When a Ga atom (neighbours O at 1.85, 1.85 and 1.88 Å; nearest metal Zn at 2.69 Å; 1.95 Å from the defect) with the most spin in its sphere at an O vacancy (charge +1; the missing O was bonded to 1 In, 1 Ga and 1 Zn; nearest metals Zn at 1.9 Å, Ga at 2.0 Å, In at 2.6 Å, Ga at 2.6 Å and In at 2.9 Å) in amorphous InGaZnO4 is calculated with LAK on r2SCAN geometries (remark: not checked against measurements; a learned potential made the glass; it may ionize in a larger cell; the isotropic part lacks core polarization; this form is never the stable one in HSE06), the isotropic hyperfine parameter for ⁶⁹Ga is 2165 MHz, the ⁶⁹Ga hyperfine tensor eigenvalue closest to zero is 2086 MHz, the ⁶⁹Ga hyperfine coupling A_yy (intermediate-magnitude principal value) is 2087 MHz and the ⁶⁹Ga hyperfine tensor eigenvalue of greatest magnitude is 2323 MHz.